DFT results

crystal  space group  case  measured  method  remark  result
WCo2GeSi2  P4mm  -  -  DFT (PBEsol)  doubtful: the cell is unstable against strain in DFT  elastic constant C11 206.0 GPa; elastic constant C12 270.9 GPa; elastic constant C13 186.8 GPa; elastic constant C33 283.2 GPa; elastic constant C44 55.22 GPa
Al3B2P5  Imm2, no. 44  -  -  AFQMC  -  cohesive energy 4.500 eV/atom
MgZn3SSe3  P3m1  -  -  r²SCAN+D4  -  volume 22.5 Å³ per atom
CdAt2  P42/nmc, no. 137  -  -  DFT-LDA  -  highest zone-centre vibration of the computed cell 160.7 cm⁻¹
CdCu6Si  P-6m2  -  -  DFT (r2SCAN)  -  formation energy 0.03 eV per atom
Pb3O4  Pbam  +1.5% biaxial strain in the (100) plane, other dimensions held  unstrained Pb3O4 (P42/mbc): static permittivity 17.8 (at 400 MHz)  DFT (PBEsol)  -  static dielectric constant 26.3
CdInAsS  R3m  -0.75% uniaxial strain along [0001]  -  B3PW91  -  calculated band gap 1.11 eV
In2Al3As4Sb  R3m  -  -  DFT (PBEsol)  -  formation energy -0.26 eV per atom
Sc6InYN8  R3m, no. 160  -  -  RS-DDH  -  calculated smallest direct gap 1.842 eV
Na2NiZnO4  P2/m, no. 10  -2.4% [100] uniaxial strain  -  hybrid DFT (HSE06)  doubtful  calculated smallest direct gap 1.444 eV
LuSeO3F  P21/m  -  -  DFT (r2SCAN)  -  volume 16.0 Å³ per atom
rock-salt ZnO  Fm-3m  -1.5% uniaxial strain along [111], other dimensions held  unstrained ZnO (P63mc): band gap 3.37 eV (300 K)  hybrid DFT (HSE06)  -  calculated band gap 2.82 eV
Mg2NiO3  Immm, no. 71  -1.5% strain along the [100] axis, no transverse cell relaxation  -  hybrid DFT (HSE06)  -  net magnetic moment 0.00 μB per atom
SrGaSi  P-6m2, no. 187  -  -  DFT-LDA  -  density of states within about 0.4 eV of the Fermi level 0.364 states/eV per atom
RhPt3  Pmmm, no. 47  -  -  DFT (PBEsol)  -  formation energy -0.01 eV per atom
CuAuAgIn  P42/mmc, no. 131  at the lattice parameters of PdAuAgIn  -  DFT (PBEsol)  -  resistivity at 300 K 7.9 μΩ cm
Ru2CoAl3  P4/mmm, no. 123  -  -  HISS  -  calculated band gap 0.00 eV
AgZn2I5  P1, no. 1  1.5 GPa  -  PET-OMat-S (machine-learned potential)  doubtful: it relaxed to a cell whose proportions differ from the given one's by over 8%  volume 35.5 Å³ per atom
ordered In0.5Al1.5NAs  P3m1, no. 156  10 GPa  -  vdW-DF3-opt1  -  volume 16.1 Å³ per atom
ordered In0.5Ga0.5S0.75Se0.25  R3m, no. 160  +1% (0001) biaxial strain  -  rVV10  -  calculated band gap 0.26 eV
lithium niobate-type ZnGeO3  -  +1.8% shear deformation between [1-100] and [11-20]  -  DFT (PBEsol)  -  energy relative to the unstrained cell 1.091 meV/atom; shear stress 2.032 GPa
Ir2MnAl  P4/mmm, no. 123  -  -  HSE03  without LO-TO splitting  highest zone-center phonon frequency 376 cm⁻¹
Mg3HfTi2Zr3Pd3  Cmm2, no. 35  -  -  PET-OMat-S (machine-learned potential)  -  bulk modulus 77 GPa
ordered Ga0.75Al0.25Sb0.75As0.25  Cm, no. 8  -  -  DFT (PBEsol)  -  volume 27.1 Å³ per atom